First-principles data

crystal & space group & case & functional & remark & result \\
\hline
Bi$_{2}$FeCr & P$\bar{3}$m1, no. 164 & - & PBEsol & - & formation energy per atom 0.4 eV per atom \\
galaxite (manganese aluminate) & - & - & r2SCAN & doubtful & harmonic mean of the directional hole effective masses 2.342 m_0 \\
ordered Sn$_{0.125}$Si$_{0.875}$ & P$\bar{4}$3m, no. 215 & - & GFN1-xTB (tight binding) & - & atomic volume 23 Å³/atom \\
Li2IrReO6 & R3, No. 146 & - & PET-OMat-S (machine-learned potential) & - & atomic volume 10 Å³/atom \\
PdPtCo$_{2}$ & Pmmm, no. 47 & - & revPBE & - & density of states within about 0.2 eV of the Fermi energy 1.150 states/eV per atom; mean magnitude of the group velocity on the Fermi surface 3.066 10⁵ m/s; spin polarisation near the Fermi level -71.03 %; largest local magnetic moment (spin contribution) 1.888 μ_B \\
WMo3S3Se5 & P3m1 & - & PBE+D3(BJ) & - & atomic volume 19 Å³/atom \\
Al$_{2}$YLuO$_{6}$ & R32, no. 155 & at 6 GPa & PBEsol & - & calculated electronic band gap 5.2 eV \\
CdCaO$_{2}$ & P4/mmm, no. 123 & - & MACE-MPA-0 (machine-learned potential) & - & formation energy per atom -2.1 eV per atom \\
PbHgAsBr & R3m & - & PBEsol & - & calculated electronic band gap 0.9 eV \\
Fe4Co5Pd & Cmmm & - & LDA & - & magnetic moment per atom 1.5 μB per atom \\
Cs$_{2}$FBr & P4/mmm, no. 123 & - & LDA & - & electron band mass 0.39 m_0 \\
ordered Zr$_{0.5}$Ti$_{0.5}$N & P4/mmm, no. 123 & +1% uniaxial strain along [001] & optB88-vdW & - & atomic volume 11 Å³/atom \\
AlSc$_{2}$N$_{3}$ & P$\bar{3}$m1, no. 164 & +3% uniaxial strain along [1-100], other dimensions held & MACE-MPA-0 (machine-learned potential) & without LO-TO splitting & maximum zone-center phonon frequency (no LO-TO splitting) 662 1/cm \\
ordered Sn$_{0.5}$Si$_{0.5}$O$_{2}$ & P$\bar{6}$m2, no. 187 & - & SevenNet-l3i5+D3(BJ) (machine-learned potential) & - & atomic volume 23 Å³/atom \\
B1 yttrium nitride & - & +1.6% uniaxial strain along [110] & PBEsol & - & E$_{strain}$ 3.277 meV atom⁻¹; axial stress under uniaxial loading (tensile positive) 4.761 GPa \\
ZnCd$_{2}$Se$_{3}$ & I$\bar{4}$m2, no. 119 & - & r2SCAN & - & electron band mass 0.10 m_0 \\
Mg$_{3}$F$_{2}$Br$_{4}$ & I4/mmm, no. 139 & -1.2% biaxial strain in the (001) plane & RPBE & - & atomic volume 27 Å³/atom \\
L12 Pt$_{3}$Mn & Pm$\bar{3}$m, no. 221 & - & revPBE & - & elastic-constant Debye temperature T$_{D}$ 288.8 K \\
Cd2SSe & P4/mmm & +0.8% uniaxial strain along [001] & r2SCAN+D4 & doubtful: the gap is so narrow that the bands may be crossed or inverted & calculated lowest direct bandgap 1.106 eV \\
ordered Ta$_{0.5}$Nb$_{0.5}$ & P2$_{1}$/m, no. 11 & - & vdW-DF & - & formation energy per atom 0.0 eV per atom \\
InOBr & Pmmn & +3% uniaxial strain along [010] & vdW-DF-cx & - & atomic volume 22 Å³/atom \\
TiSnPb$_{2}$O$_{6}$ & Fm$\bar{3}$m, no. 225 & at 3 GPa & PBEsol+SOC & - & compression modulus 190 GPa \\
ordered FeSn$_{0.5}$Si$_{0.5}$ & P$\bar{6}$m2, no. 187 & - & r2SCAN & doubtful: it includes the strain energy of another functional's geometry & formation energy per atom 0.0 eV per atom \\
ordered Ge$_{0.5}$Si$_{0.5}$C & R3m, no. 160 & at 1 GPa & PBE+D3(BJ) & - & cell length a 3.153 angstrom; lattice parameter c 20.14 angstrom; D$_{calc}$ 3.583 g/cc; mean distance to the closest neighbouring atom 1.824 angstrom; minimum distance from Si to its nearest neighbors 1.822 angstrom; distance from Si to its farthest first-shell neighbor 1.822 angstrom \\
TaTi & Pmm2, no. 25 & - & PET-MAD-S 1.6 (machine-learned potential) & - & formation energy per atom 0.1 eV per atom \\
TaRbCs$_{2}$O$_{8}$ & I$\bar{4}$2m, no. 121 & +3% biaxial strain in the (001) plane & LDA & - & lattice strain perpendicular to the (001) planes -1.760 % \\
germanium disulfide (GeS$_{2}$) & - & nanosheet & PBEsol & - & electron band mass 0.29 m_0 \\
ordered Ge$_{0.5625}$Si$_{0.4375}$ & Cm, no. 8 & - & PET-MAD-S 1.6 (machine-learned potential) & - & formation energy per atom 0.0 eV per atom \\
copper(I) chloride (CuCl) & I4$_{1}$/amd, no. 141 & +0.8% uniaxial strain along [100] & PBEsol & - & E$_{strain}$ 0.013 meV atom⁻¹; axial stress under uniaxial loading (tensile positive) 0.136 GPa \\
RuFe3C4 & R3 & +3.38% shear strain between [11-20] and [1-100] & GW (G0W0@PBE) & - & calculated lowest direct bandgap 0.458 eV \\
SnCuO2 & Pm & - & PBE+D3(BJ) & - & mean magnitude of the group velocity on the Fermi surface 4.272 10⁵ m/s \\
alpha-VSO$_{5}$ & - & spins ferromagnetic & LDA & - & calculated electronic band gap 0.4 eV \\